Calculated properties

At the DFT (r2SCAN) level, boron incorporated on the gallium sublattice adjacent to copper incorporated on the gallium sublattice in GaAs (gallium arsenide) (defect charge -2, Cs point symmetry) shows a B–As separation averaged over 4 neighbours of the defect's boron atom (64-site supercell, single-k-point sampling) of 2.178 Å and a net spin magnetic moment of 0 Bohr magnetons.